DFT results

At the r²SCAN level, tetragonal ReZrSi (1 1 1) (P4/nmm) shows a work function of 4.42 eV.